DFT results

a mean-field microkinetic model on rev-vdW-DF2 (worse than guessing on published processes) gives the CoSi$_{2}$ film grown by thermal ALD from sequential Co(CH$_{2}$CHCH$_{2}$)(CO)$_{3}$ and SiH$_{3}$Cl exposures, in that order, on Si-terminated CoSi$_{2}$(111) (doses: 10 Pa for 2 s then 100 Pa for 10 s, with 5 s purges) (remark: this model missed its lab check; growth from the precursor alone may be false; the model has no sink for the precursor's carbon, so any that stays limits growth; some by-products' volatility is assumed; saturation is unsure, as dense layers rebuild the surface; no growth of CoSi2, with solid C favoured; that may be false, as this functional puts deposition too far uphill; not yet steady) a net GPC (Co, 100 °C) of 0.017 atoms/nm² and a net GPC (Si, 100 °C) of 0.017 atoms/nm².
a mean-field microkinetic model on r²SCAN+rVV10//rev-vdW-DF2 (worse than guessing on published processes) gives the Co(acac)2/purge/SiH$_{3}$N(CH$_{3}$)$_{2}$/purge thermal ALD cycle for CoSi on CoSi(100) (Co/Si termination) (doses: 10 Pa for 2 s then 100 Pa for 10 s, with 5 s purges, acac: acetylacetonate) (remark: this model missed its lab check; growth from the precursor alone may be false; the model has no sink for the precursor's carbon, so any that stays limits growth; the precursor may be bound too weakly, as this method favours another spin; the slab's lower magnetic state isn't used; no growth of CoSi, with solid SiC favoured; that may be false, as this functional puts deposition too far uphill) a net GPC (Co, 400 °C) of 0.00 atoms/nm² and a net GPC (Si, 400 °C) of 0.00 atoms/nm².